* substitutional Cl on the O site in the Ti3AlC(001)/m-HfO2(001)/Ti3AlC(001) metal–insulator–metal stack, site coordinated to 2 Hf and 1 Ti, 2.2 Å from the electrode's surface plane at interface 1, 7.5×10¹³ cm⁻²: LAK (remark: one site in one model; the defect moves or rebonds away from this site; another form of the defect shifts it differently; only its sign was checked against measurements) shift in electron barrier height (positive if the EWF increases) -0.01 eV